PBEsol on r2SCAN geometries predicts that dissolved Na in RuSi (space group Pm-3m) (chemical potentials bounded by the elemental phases or spontaneous vacancy formation, competing compounds not considered) (remark: the same calculation in r2SCAN missed its lab check; may not be converged with the cell's size; this route is in doubt) has a Ru-rich equilibrium activation enthalpy of diffusion via V_Si, with its most stable site as the zero of energy of 2.64 eV and an activation energy for Si-vacancy-mediated diffusion at equilibrium under Si-rich conditions, referenced to the most stable site of 3.56 eV.

HSE06 ΔSCF on r2SCAN geometries predicts that interstitial Au in 4H-SiC (space group P63mc) (4H polytype, charge -1, on the Si site with 4 C at 1.88 to 1.89 Å, atom: Au with 4 C at 2.05 to 2.49 Å and 1 Si at 2.27 Å, part of the defect) (remark: such values missed their lab check, which had only other elements; the frozen core may make Au's shifts too large) has an Au 4f XPS chemical shift vs. Au on the Si site (q = -3) of 2.18 eV.

HISS predicts that Si_3≡Si• + O near the Si2N2O/Si(001) interface (at a depth of 1.0 Å in the Si from interface 2) (remark: one site in one model; the site was built around H, so may be tight; a lower structure may be missing; the passivant also bonds to other atoms; not checked against measurements) has an energy change on passivation, with atoms exchanged with O2 molecules and the Fermi level at the centre of the silicon band gap (negative if energy is released) of -3.78 eV and a ΔE_pass for H2O → H2 passivation (exothermic < 0), E_F at midgap of Si of -1.02 eV.

r²SCAN predicts that a near-interface titanium interstitial in SiO2/Si(001) model 2 (1.0 Å into the Si from interface 1, bonded to 3 O + 1 Si at charge +2, bonded to 3 O + 1 Si at charge -1) (remark: one site in one model) has a (+1/-1) charge transition level above the Si VBM of 0.60 eV.

GGA-PBEsol predicts that the band of the Si-H stretch of SiH2 bonded to N and O (the lower in wavenumber of 2 such; one mode per cell) at the reacting site before the step O-H* + O-SiH2(NHtBu)* → (O)2SiH2* + tBuNH2 (earlier: SiH2(NHtBu)2 binds at O-H and loses NHtBu as tBuNH2) on amorphous InGaZnO4 slab bearing 6.9 OH per square nanometer of surface (supercell cross-section 1.2 nm²) (remark: not checked against measurements; one small patch, and a learned potential made the glass) has a per-cell infrared absorption intensity for light polarized normal to the surface of 23 km/mol.

harmonic transition-state theory on rev-vdW-DF2 predicts that *MoOCl3 → *MoOCl2 + *Cl on Mo(110) predosed with boron to 23.2 atoms nm⁻² (cell cross-section 1.12 nm^2) (remark: this method missed its lab check on clean surfaces' barriers; may be too fast, as any rise to the separated fragments isn't counted) has a log10(k_f/s⁻¹) at 200 °C of 10.0, a log10(k_f/s⁻¹) at 300 °C of 10.5, a log10(k_f/s⁻¹) at 400 °C of 10.8 and a base-10 logarithm of the reactive sticking coefficient at 300 °C of 0.0.

r2SCAN on r2SCAN+rVV10 geometries predicts that a surface Pt atom (bonded to 9 Pt, and to O of the adsorbate; level with the adsorbate-free surface's top heavy atom) beside intact adsorbed acetylacetone (enol) on adsorbate-free Pt(111) (adsorption density 0.94 nm⁻²) has a ground-state q_Bader(Pt) of 0.18 e and a Bader charge on core-ionised Pt, counting the hole's positive charge of 0.19 e.

r²SCAN predicts that InN (P63mc) with Sn on 2.78% of the In sites (8.9×10²⁰ cm⁻³) (periodic array of neutral dopants, at the undoped r2SCAN lattice, no spin-orbit coupling) (remark: not checked against measurements) has a band velocity at the Fermi surface normalized to the undoped band's (corrected for the dopant array's band folding) of 1, a Bloch spectral weight of the unfolded band at the Fermi level E_F of 98 %, a Sn contribution to the band at the Fermi level of 1.4 % and a band weight on replaced host atom (undoped, at FS) of 1.1 %.

GGA-PBEsol predicts that the band of the rock of CH3 bonded to Si (the highest in wavenumber of 3 such; 3 modes per cell) at the reacting site after the step O-H* + SiMe3(NMe2) → O-SiMe3* + HNMe2 on amorphous HfO2 slab bearing 6.7 OH per square nanometer of surface (supercell cross-section 1.2 nm²) (remark: not checked against measurements; one small patch, and a learned potential made the glass; the product may have lower forms; rough, from few k-points) has an I_IR per cell (in-plane, x + y) of 210 km/mol.

optB88-vdW//rev-vdW-DF2 predicts that CH2OH adsorbed on a (111) iridium surface already carrying 1.9 acetylacetonate groups per square nanometer (1.61 nm² cell, acac: acetylacetonate) (remark: the same calculation in rev-vdW-DF2 missed its lab check on clean surfaces) has a ΔE_f (vs. CH4(g), H2O(g), H2(g)) of 0.67 eV.

HSE06 on r2SCAN geometries gives Mn-doped 4H-SiC (P6₃mc, 1.3×10²¹ cm⁻³, 2.78% of Si sites substituted) (dopants: neutral and periodic, site: quasi-cubic, neighbors: 4 C, lattice: undoped r2SCAN, site symmetry: 3m, SOC: off) (remark: not checked against measurements; another form is close in energy, and other methods may prefer it) a centroid of the second-lowest minority-spin Mn d band in the conduction band, measured from the valence band maximum of 4.93 eV, a bottom of the second-lowest minority-spin Mn d level in the conduction band above the valence band edge of 4.92 eV, a top of the second-lowest minority-spin Mn d state within the conduction band, measured from the VBM of 4.94 eV, a filling of the second-lowest minority-spin Mn d level in the conduction band of 0.0 % and a fraction on Mn of the second-lowest minority-spin Mn d level in the conduction band of 39 %.

HSE predicts that a nearest-neighbor V(O)–Al(Y) pair in cubic Y2O3 (space group Ia-3) (charge +1, spin 1/2, on the Y site with 6 O at a mean 2.28 Å, about C1 symmetry, nucleus: O with 1 Al at 1.88 Å and 3 Y at 2.39 to 2.55 Å, 4.38 Å from the atom with the most spin) has an isotropic ¹⁷O hyperfine constant A_iso of -12.4 MHz, a ¹⁷O anisotropic hfi parameter (A∥ − a)/2 of -1.73 MHz, a ¹⁷O quadrupole coupling constant of -2.73 MHz, a η of 0.60, a net spin within the atom's Voronoi cell of 0.027 electrons and a site-projected net spin of s character (PAW sphere) of 0.001 electrons.

GGA-PBEsol gives randomly placed Cu atoms on Ta sites in Ta (space group Im-3m) (12.0 per 100 lattice sites) a Fermi-level DOS per atom of 1.0 states/(eV atom).

r2SCAN with HSE06 band edges gives a Pd(Ba) center in tetragonal perovskite BaTiO3 (remark: the perfect host is probably unstable at 0 K; less sure for a partly filled d or f shell; a charge may not be stable; the host's gap is unsure) a (0/1−) level relative to the valence band maximum of 2.69 eV, a (0/1−) level's depth below the conduction band minimum of 0.62 eV, a (1−/2−) level relative to the valence band maximum of 2.83 eV and a (1−/2−) level's depth below the conduction band minimum of 0.48 eV.

TASK gives an O vacancy with 2 N in place of 2 O beside it near the interface of amorphous Al2O3 on β-Ga2O3(-201) (1.1 Å from interface 1 on the β-Ga2O3 side) (remark: one site in one model; the defect moves or rebonds away from this site; includes a wider rearrangement of the stack; a broken-symmetry spin state; the same calculation in HSE06 missed its lab check) an ε(+2/+1) above the β-Ga2O3 valence band maximum of 1.23 eV.

HSE06-D3(BJ)//r2SCAN+rVV10 gives the etch step (*Si)3SiCl + H2O(g) → (*Si)2SiCl(OH) + *SiH (H2O breaking the Si-Si back bond) on Si(111):Cl (1 Cl per top Si) (supercell cross-section 1.15 nm²) (remark: its k-points omit Γ, so the gap may be too wide) a theoretical initial thin-slab band gap including surface states of 1.76 eV, a position of the slab's highest filled level prior to reaction, with the vacuum level set to zero of -6.33 eV, a position of the slab's lowest empty level prior to reaction, with the vacuum level set to zero of -4.57 eV and a theoretical electronic band gap of the product-adsorbed thin slab, with surface states included of 1.85 eV.

rev-vdW-DF2 predicts that the band of the bend of OH bonded to Si (mixed with the motion of the slab's own bonds; the 3rd highest in wavenumber of 3 such; one mode per cell) at the reacting site before the step O-H* + Si(nPr)(OMe)3 → O-Si(nPr)(OMe)2* + MeOH on amorphous SiO2 slab bearing 4.1 OH per square nanometer of surface (supercell cross-section 1.5 nm²) (remark: not checked against measurements; one small patch, and a learned potential made the glass; less sure, as it couples to atoms that were held) has a per-cell infrared absorption intensity for light polarized normal to the surface of 22 km/mol.

HSE06 on r2SCAN+rVV10 geometries gives Hf/C co-substituted wurtzite Al0.67Sc0.33N (2.08% of cation sites Hf, 2.08% of anion sites C) (fully relaxed, single Al31Sc16HfCN47 SQS) (remark: this method missed its lab check) a theoretical VBM–CBM gap (counting any defect levels) of 3.84 eV.

r²SCAN gives S(i) diffusion in Mo2C (space group Pbcn) (in its equilibrium configuration S kicks out a host C atom and occupies its site) (remark: not checked against measurements; the lowest interstitial has a host atom off its site, which may take a high barrier to reach; in the undisturbed crystal it would dissolve less, bind to vacancies more strongly and perhaps move faster; reaching this path from the most stable site may cost more) an activation barrier for 3D migration neglecting zero-point vibrational energy of 2.54 eV and an E_m (3D diffusion, with ZPE) of 2.53 eV.

HSE gives an O vacancy near the interface of SiO2 on Si3N4 (model 2) (at a depth of 2.2 Å in amorphous SiO2 from interface 1, 2-fold coordinated by Si) (remark: one site in one model; shallow levels aren't counted) an energetically favored charge state with the Fermi level at the top of the valence band of amorphous Si3N4 of 2 e and a thermodynamically stable charge state for E_F at the a-Si3N4 CBM of -1 e.

binary-encounter-Bethe (BEB) theory on G0W0 levels//ωB97X-D3(BJ) gives gaseous Ta(NH2) (name: amidotantalum) (remark: not checked against measurements) an electron-impact total ionization cross section (TICS) at 8 eV of 0.774 Å², an electron-impact total ionization cross section (TICS) at 10 eV of 2.21 Å², an electron-impact total ionization cross section (TICS) at 12 eV of 3.56 Å², an electron-impact total ionization cross section (TICS) at 15 eV of 5.24 Å², an electron-impact total ionization cross section (TICS) at 20 eV of 7.32 Å² and an electron-impact total ionization cross section (TICS) at 30 eV of 9.46 Å².

optB88-vdW//rev-vdW-DF2 gives AlI4* → AlI3* + I*, Al/Cu-terminated η2-CuAl(001), axes b < c < a (remark: this method puts whole depositions too far uphill) a reaction energy for separately adsorbed reactants and products of -0.11 eV.

ωB97M-V//ωB97X-D3(BJ) predicts that the homogeneous gas-phase protolytic reaction between Zn(C2H5)2 and H2O2 producing Zn(C2H5)(OOH) and C2H6 (remark: this method missed its lab check on activation energies) has a 298 K activation enthalpy for the singlet channel measured from the separated-reactant asymptote of 52.6 kJ mol⁻¹.

TASK on r2SCAN geometries gives MgZnO2 (Pmc21) with Sb replacing 6.25% of the Mg atoms, i.e. 1.3×10²¹ Sb atoms per cm³ (long-range-ordered alloy, q = 0 dopant with periodic images, r2SCAN lattice of the undoped host, site point group m, no SOC) (remark: not checked against measurements; another form is close in energy, and other methods may prefer it) a mean energy of the lowest Sb p level in the conduction band (above the valence band edge) of 4.92 eV, a bottom of the lowest Sb p level in the conduction band (above the valence band edge) of 4.79 eV, a top of the lowest Sb p level in the conduction band (above the valence band edge) of 5.08 eV, a filling of the lowest Sb p level in the conduction band of 0.0 % and a share on Sb of the lowest Sb p level in the conduction band of 43 %.